vdW-DF3-opt1 run on tetragonal MoRu2Si (P4/mmm), neutral vacant Mo site (Va_Mo), vs. pure elements, 32 atoms/cell (remark: doubtful: it includes the strain energy of another functional's geometry) finished: defect formation energy = 3.00 eV
PET-OMat-S (machine-learned potential) run on tetragonal TaPd14Cu (P4/mmm), neutral antisite Cu on the Pd sublattice (Cu_Pd) (site 5 of 5), vs. pure elements, 32 atoms/cell finished: defect formation energy = -0.04 eV
rVV10 run on trigonal TiMo3S7Te (P3m1), neutral antisite Mo on the S sublattice (Mo_S) (site 6 of 7), vs. pure elements, 36 atoms/cell finished: defect formation energy = 4.93 eV
r²SCAN+D3(BJ)+SOC run on rhombohedral GaAl5Sb6 (R3), neutral antisite Sb on the Al sublattice (Sb_Al) (site 2 of 3), vs. pure elements, 48 atoms/cell (remark: doubtful: it includes the strain energy of another functional's geometry) finished: defect formation energy = 1.87 eV
r²SCAN run on tetragonal Ca8As5Se (I-4), neutral C interstitial (C_i), vs. pure elements, 28 atoms/cell finished: defect formation energy = 2.38 eV
rVV10 run on monoclinic MnAt2 (C2/m), neutral antisite Mn on the At sublattice (Mn_At), supercell of 36 atoms, under manganese-rich conditions finished: defect formation energy = 3.53 eV
HSE run on tetragonal HfRu2FeC (P4/mmm), neutral vacant Ru site (Va_Ru), vs. pure elements, 30 atoms/cell (remark: doubtful: it includes the strain energy of another functional's geometry) finished: defect formation energy = -3.06 eV
PBEsol+D3(BJ) run on In4S2Se3Te, neutral Te-on-S antisite (site 1 of 2) in a sheet, 20-atom cell, from the pure elements (remark: doubtful: it includes the strain energy of another functional's geometry) finished: defect formation energy = 0.82 eV